crystal  space group  functional  formation enthalpy [eV atom⁻¹]
Ba2CoO3  C2/m  r2SCAN+U  -2.33
IrCu3Al4  Im-3m  r²SCAN  -0.43